{"compound": "Sr6La2Al4O15", "space_group": "C2", "system": "(001) surface", "method": "DFT-r2SCAN", "γ_surf [J/m^2]": 0.95}
{"compound": "FeN", "space_group": "P63mc, no. 186", "system": "(10-10) surface", "method": "DFT-r2SCAN", "γ_surf [J/m^2]": 1.57}
{"compound": "MgFe2As2", "space_group": "P-4m2, no. 115", "system": "(103) surface", "method": "DFT-r2SCAN", "remark": "perhaps lowered by a distortion", "γ_surf [J/m^2]": 0.68}
{"compound": "Ca2Cu9Zn8", "space_group": "R-3m, no. 166", "system": "(12-32) surface", "method": "DFT-r2SCAN", "γ_surf [J/m^2]": 1.30}
{"compound": "PbPt6O8", "space_group": "Pm-3, no. 200", "system": "(100) surface", "method": "DFT-r2SCAN", "γ_surf [J/m^2]": 1.03}
{"compound": "Cs4Te3S3", "space_group": "P1, no. 1", "system": "(01-1) surface", "method": "r2SCAN+rVV10", "γ_surf [J/m^2]": 0.26}
{"compound": "ZrW2N4", "space_group": "Pbcn", "system": "(100) surface", "method": "DFT-r2SCAN", "γ_surf [J/m^2]": 2.42}
{"compound": "Zr3Al3N", "space_group": "Fd-3m", "system": "(111) surface", "method": "DFT-r2SCAN", "γ_surf [J/m^2]": 1.70}
{"compound": "LiVO3", "space_group": "R3c, no. 161", "system": "(01-12) surface", "method": "DFT-PBEsol", "γ_surf [J/m^2]": 0.70}
{"compound": "Li3Pt4Al", "space_group": "Im-3m", "system": "(310) surface", "method": "DFT-r2SCAN", "γ_surf [J/m^2]": 1.74}
{"compound": "Cs3TaTe4", "space_group": "Pnma", "system": "(120) surface", "method": "r2SCAN+rVV10", "γ_surf [J/m^2]": 0.26}
{"compound": "Bi2OI4", "space_group": "P-1, no. 2", "system": "(210) surface", "method": "r2SCAN+rVV10", "γ_surf [J/m^2]": 0.16}
{"compound": "NaScTi15O32", "space_group": "Pmm2", "system": "(001) surface", "method": "DFT-r2SCAN", "γ_surf [J/m^2]": 0.17}
{"compound": "Dy3PbB", "space_group": "Pm-3m", "system": "(100) surface", "method": "DFT-r2SCAN", "γ_surf [J/m^2]": 1.14}
{"compound": "Si4C3", "space_group": "I213, no. 199", "system": "(312) surface", "method": "DFT-r2SCAN", "remark": "may be polar", "γ_surf [J/m^2]": 2.07}
{"compound": "PtSnSe", "space_group": "P213, no. 198", "system": "(110) surface", "method": "r2SCAN+rVV10", "γ_surf [J/m^2]": 1.31}
{"compound": "NdMgSb2", "space_group": "Pbcm", "system": "(010) surface", "method": "r2SCAN+rVV10", "γ_surf [J/m^2]": 0.75}
{"compound": "Si5C2N4", "space_group": "P31m", "system": "(21-31) surface", "method": "DFT-r2SCAN", "remark": "may be polar", "γ_surf [J/m^2]": 3.02}
{"compound": "Hf3Zr3N8", "space_group": "Pmmn, no. 59", "system": "(010) surface", "method": "DFT-r2SCAN", "γ_surf [J/m^2]": 1.52}
{"compound": "YMnCo4", "space_group": "I-4m2, no. 119", "system": "(103) surface", "method": "DFT-r2SCAN", "γ_surf [J/m^2]": 1.96}
{"compound": "cubic SrMoO3", "space_group": "Pm-3m, no. 221", "system": "(100) surface", "method": "DFT-r2SCAN", "γ_surf [J/m^2]": 1.31}
{"compound": "Li2Zn3GeP4", "space_group": "I-42m, no. 121", "system": "(111) surface", "method": "DFT-r2SCAN", "remark": "may be polar", "γ_surf [J/m^2]": 0.78}
{"compound": "ReRuOsB6", "space_group": "Amm2, no. 38", "system": "(102) surface", "method": "DFT-r2SCAN", "γ_surf [J/m^2]": 3.04}
{"compound": "NbSeBr3", "space_group": "P2/c, no. 13", "system": "(110) surface", "method": "r2SCAN+rVV10", "γ_surf [J/m^2]": 0.16}
{"compound": "Ca3SnTe4", "space_group": "Pm-3m, no. 221", "system": "(210) surface", "method": "DFT-r2SCAN", "γ_surf [J/m^2]": 0.45}
{"compound": "NaPb2LaSnSe5", "space_group": "P1, no. 1", "system": "(120) surface", "method": "DFT-r2SCAN", "γ_surf [J/m^2]": 0.30}
{"compound": "Cs2TiSnW2O8(AsO4)2", "space_group": "P1, no. 1", "system": "(101) surface", "method": "DFT-r2SCAN", "γ_surf [J/m^2]": 0.41}
{"compound": "TlP", "space_group": "P212121", "system": "(001) surface", "method": "DFT-r2SCAN", "γ_surf [J/m^2]": 0.11}
{"compound": "CaCO3", "space_group": "Cc, no. 9", "system": "(010) surface", "method": "DFT-r2SCAN", "γ_surf [J/m^2]": 1.01, "lab value": "CaCO3 (R-3c): surface energy 0.23 J/m² (single crystal, 298 K)"}
{"compound": "TmFe4Si2", "space_group": "Pnnm, no. 58", "system": "(120) surface", "method": "DFT-r2SCAN", "γ_surf [J/m^2]": 1.98}
{"compound": "RbAg3Au2", "space_group": "P6/mmm, no. 191", "system": "(30-31) surface", "method": "DFT-r2SCAN", "γ_surf [J/m^2]": 0.66}
{"compound": "MgHfO2", "space_group": "P63/mmc, no. 194", "system": "(10-10) surface", "method": "DFT-PBEsol", "γ_surf [J/m^2]": 1.56}